{"formula": "rhombohedral Cd6HgSe7", "sg": "R3m", "xc": "SG4", "remark": "doubtful: it includes the strain energy of another functional's geometry", "E_form [eV/atom]": -0.48}
{"formula": "Hf2FeIr3", "sg": "Cmmm", "case": "+0.75% uniaxial strain along [001]", "xc": "DFT (LDA)", "density of states N(E) averaged over approximately EF ± 0.2 eV [states/eV per atom]": 0.826, "spin polarization near the Fermi level [%]": -34.45, "maximum site-projected spin moment [μ_B]": 1.678}